Simulation summary

compound & symmetry & case & functional & remark & result \\
\hline
titanium disilicide & Fddd & Ta impurity, chemical potentials bounded by the elemental phases or spontaneous vacancy formation, competing compounds not considered & optB86b-vdW on r2SCAN geometries & not checked against measurements; a lower, disordered structure isn't counted; this route is in doubt & equilibrium activation energy of diffusion as an interstitial, from its most stable site (Ti-rich) 4.06 eV; equilibrium activation energy of diffusion as an interstitial, from its most stable site (Si-rich) 5.72 eV \\
titanium monocarbide & Fm$\bar{3}$m & Mn impurity, chemical potentials bounded by the elemental phases or spontaneous vacancy formation, competing compounds not considered & optB86b-vdW on r2SCAN geometries & not checked against measurements & equilibrium activation energy of diffusion as an interstitial, from its most stable site (Ti-rich) 5.08 eV; equilibrium activation energy of diffusion as an interstitial, from its most stable site (C-rich) 5.94 eV \\
tungsten semicarbide & P$\bar{3}$1m & Ag impurity, chemical potentials bounded by the elemental phases or spontaneous vacancy formation, competing compounds not considered & r2SCAN & not checked against measurements & equilibrium activation energy of diffusion as an interstitial, from its most stable site (W-rich) 5.24 eV; equilibrium activation energy of diffusion as an interstitial, from its most stable site (C-rich) 5.28 eV \\
tantalum heminitride & P$\bar{3}$1m & Cu impurity, chemical potentials bounded by the elemental phases or spontaneous vacancy formation, competing compounds not considered & optB86b-vdW on r2SCAN geometries & not checked against measurements & equilibrium activation energy of diffusion as an interstitial, from its most stable site (Ta-rich) 3.50 eV; equilibrium activation energy of diffusion as an interstitial, from its most stable site (N-rich) 5.05 eV \\
NiSi & Pnma & dissolved Pd, rich limits set by the pure elements or spontaneous vacancies, ignoring other compounds & optB86b-vdW on r2SCAN geometries & not checked against measurements & equilibrium activation energy of diffusion as an interstitial, from its most stable site (Ni-rich) 3.09 eV; equilibrium activation energy of diffusion as an interstitial, from its most stable site (Si-rich) 3.99 eV \\
zirconium & P6$_3$/mmc & Co impurity & r2SCAN & this method missed its lab check; this route is in doubt & equilibrium activation energy of diffusion as an interstitial, from its most stable site 0.36 eV \\
zirconium mononitride & Fm$\bar{3}$m & Li impurity, chemical potentials bounded by the elemental phases or spontaneous vacancy formation, competing compounds not considered & RPBE on r2SCAN geometries & not checked against measurements & equilibrium activation energy of diffusion as an interstitial, from its most stable site (Zr-rich) 4.87 eV; equilibrium activation energy of diffusion as an interstitial, from its most stable site (N-rich) 6.84 eV \\
tantalum monocarbide & Fm$\bar{3}$m & Li impurity, chemical potentials bounded by the elemental phases or spontaneous vacancy formation, competing compounds not considered & r2SCAN & not checked against measurements & equilibrium activation energy of diffusion as an interstitial, from its most stable site (Ta-rich) 5.85 eV; equilibrium activation energy of diffusion as an interstitial, from its most stable site (C-rich) 6.48 eV \\